Computed values

PBE predicts that the (0 1 0) double perovskite MgLa₂TiO₆ surface (5.7 Å film) has a mean nearest-neighbor separation of 2.008 Å, a slab thickness between the outermost nuclei of 4.828 Å and a minimum interatomic distance of 1.837 Å. PBE gives the (001) surface of CsAlBr4 (Pnma) (10.3 Å film) a mean nearest-neighbor separation of 2.582 Å, a slab thickness between the outermost nuclei of 9.145 Å and a minimum interatomic distance of 2.302 Å. PBE predicts that the (0 0 1) Al₂Cu surface (C2/m, monoclinic) (4.5 Å film) has a mean nearest-neighbor separation of 2.645 Å, a slab thickness between the outermost nuclei of 2.491 Å and a minimum interatomic distance of 2.629 Å. PBEsol gives the (0 0 1) Fe₂Mn surface (I4/mmm, tetragonal) (10.6 Å film) (remark: doubtful) a mean nearest-neighbor separation of 2.425 Å, a slab thickness between the outermost nuclei of 8.741 Å and a minimum interatomic distance of 2.424 Å. PBEsol gives the (112̄0) CuPt-ordered Ga₂AsSb surface (4.2 Å film) a mean nearest-neighbor separation of 2.458 Å, a slab thickness between the outermost nuclei of 2.893 Å and a minimum interatomic distance of 2.402 Å. PBE gives the (1 0 0) orthorhombic Ag₃Sn surface (9.8 Å film) a mean nearest-neighbor separation of 2.966 Å, a slab thickness between the outermost nuclei of 7.414 Å and a minimum interatomic distance of 2.945 Å. PBEsol predicts that the (0 1 0) HfTaSi surface (Pnma, orthorhombic) (5.4 Å film) has a mean nearest-neighbor separation of 2.624 Å, a slab thickness between the outermost nuclei of 3.783 Å and a minimum interatomic distance of 2.587 Å. rev-vdW-DF2 gives a two-dimensional structure of WSTe (P3̄m1, trigonal) (1 layer) a mean nearest-neighbor separation of 2.536 Å, a geometric thickness (center to center of the outermost atoms) of 3.409 Å and a lattice parameter along the a axis of 3.352 Å. PBEsol predicts that the (1 1 0) Ta₂RuCo surface (P4/mmm, tetragonal) (8.5 Å film) has a mean nearest-neighbor separation of 2.518 Å, a slab thickness between the outermost nuclei of 6.593 Å and a minimum interatomic distance of 2.451 Å. r²SCAN gives the (112̄0) Ti₄CN₃ surface (R3̄m, rhombohedral) (6.0 Å film) a mean nearest-neighbor separation of 2.007 Å, a slab thickness between the outermost nuclei of 4.594 Å and a minimum interatomic distance of 1.980 Å. rev-vdW-DF2 gives a two-dimensional structure of GeBiSbTe₄ (R3m, rhombohedral) (2 layers) a mean nearest-neighbor separation of 3.024 Å, a geometric thickness (center to center of the outermost atoms) of 24.75 Å and a mean spacing of neighbouring layers of 13.79 Å. PBEsol predicts that the (100) surface of Pd4GeSi (C2/m) (9.9 Å film) has a mean nearest-neighbor separation of 2.421 Å, a slab thickness between the outermost nuclei of 7.835 Å and a minimum interatomic distance of 2.359 Å. PBEsol predicts that a (100) surface slab of TaGa₂Al (about 8 Å thick, with In for the outermost Al) has a mean nearest-neighbor separation of 2.711 Å, a geometric thickness (center to center of the outermost atoms) of 6.364 Å and a separation between a replacement atom and the closest atom in the rest of the thin film of 2.867 Å. PBEsol predicts that the (112̄0) CoNi₂Si₆ surface (P3̄m1, trigonal) (7.5 Å film) has a mean nearest-neighbor separation of 2.300 Å, a slab thickness between the outermost nuclei of 5.750 Å and a minimum interatomic distance of 2.269 Å. PBEsol predicts that the (112̄0) PbSnSTe surface (R3m, rhombohedral) (8.6 Å film) has a mean nearest-neighbor separation of 2.744 Å, a slab thickness between the outermost nuclei of 6.629 Å and a minimum interatomic distance of 2.624 Å. PBE+D3(BJ) gives a two-dimensional structure of CuInTe₂ (P4̄m2, tetragonal) (1 layer) a mean nearest-neighbor separation of 2.799 Å, a geometric thickness (center to center of the outermost atoms) of 3.652 Å and a lattice parameter along the a axis of 4.243 Å.